DFT results

| compound | case | theory | remark | adsorption energy before reaction (negative if bound) [eV] | reaction energy (from the separated reactants to the separated products) [eV] | reaction energy (from the separated reactants to the separated products, at the best site found) [eV] | reaction energy (from the separated reactants to the adsorbed products, before desorption) [eV] | desorption energy of the gaseous product [eV] |
|---|---|---|---|---|---|---|---|---|
| OH-terminated α-cristobalite SiO₂(101), 4.9 single SiOH/nm² | reaction O-SiCl3* + H2O → O-SiCl2(OH)* + HCl (co-reactant's ligand exchange; following O-H* + SiCl4 → O-SiCl3* + HCl; the grafted Si is bonded to one O of the surface), 1.63 nm² surface cell | HSE06-D3(BJ)//r²SCAN+rVV10 | not checked against measurements | -0.73 | -0.29 | -0.39 | -0.81 | 0.52 |